Computed values

W6Al2C5 [P63/mmc] by r2SCAN => total magnetic moment per atom 0.00 μB per atom
Ni15Zn12Al2As2 [C2/m] by r2SCAN => total magnetic moment per atom 0.00 μB per atom
ditantalum pentoxide [Pmmn] by HSE06 => total magnetic moment per atom 0.00 μB per atom
β-zinc(II) chloride [P21/c] by r2SCAN+rVV10 => total magnetic moment per atom 0.00 μB per atom
Ti3Ir2Au2 [I4/mmm] by r2SCAN (remark: the magnetic order is undecided) => total magnetic moment per atom 0.20 μB per atom
Ni3Sn-type Mn3Sn by r2SCAN => total magnetic moment per atom 0.00 μB per atom
CuCo2O3(OH) [Pmn21] by r2SCAN+U => total magnetic moment per atom 0.00 μB per atom
Ac6GeTe5 [P-3m1] by rev-vdW-DF2 => total magnetic moment per atom 0.00 μB per atom